Simulation summary

Crystal; Symmetry; Case; Method; Computed minimum direct band gap [eV]
AuCs3I2; I4/mmm; -; HSE06; 3.415
Cu2GeMgSe4; I-4; -; LDA; 0.170
GeO7Sc2Si; Cm; ε_biax = -2.25% in the (001) plane, all other strains zero; HSE06; 6.937
double perovskite Ba2NbO6Sc; Fm-3m; -; TPSSh; 3.761